Calculations on Hg3SeTe2 [P3m1, #156] with PET-OMAD-S (machine-learned potential) yield a formation energy of -0.15 eV per atom.
Calculations on SnWS2Se2 [P3m1, #156] with PBE+D3(BJ) yield a formation energy of -0.36 eV per atom.